DFT results

| formula | space group | method | atomic volume [Å3/atom] |
|---|---|---|---|
| strontium tin antimonide SrSn3Sb4 | Pnma | r2SCAN+rVV10 | 32 |
| ytterbium trichloride | P4_2/mnm | r2SCAN+rVV10 | 27 |